Computed values

[WC] ordered Ge1.5Si1.5N4 [Pm, monoclinic], Bi substituting for Ge (site 3 of 3), 1 in 6 (remark: doubtful: the moment doesn't fit the electron count, so bands are partly filled on this k-mesh): net spin moment of the cell = 0.880 μB, largest spin moment on one atom = 0.222 μB
[LDA] MnFe2Si [Fm-3m], (110) surface, 7.7 Å film: work function = 5.13 eV
[r2SCAN] C5Ta4Zr [R-3m, rhombohedral]: lattice constant a = 3.189 Å, lattice constant c = 39.10 Å
[MACE-MPA-0 (machine-learned potential)] Cu3Al2 [C2/m]: volume = 13.0 Å³/atom
[AM05] Cu2LiP2 [I4/mmm, tetragonal], S substituting for P, 25% S: density of states within about 0.4 eV of the Fermi level = 0.214 states/eV per atom
[r2SCAN] ordered MgS0.5Se0.5 [Cm, monoclinic], neutral vacant Mg site (site 6 of 6), 36-atom cell, from the pure elements: defect formation energy = 5.69 eV
[PBE] Al2InN7Sc4 [Cm, monoclinic]: mean distance from Al to its 6 nearest neighbours = 2.137 Å
[PBE] CInTi2 MAX phase: density of states within about 0.4 eV of the Fermi level = 0.378 states/eV per atom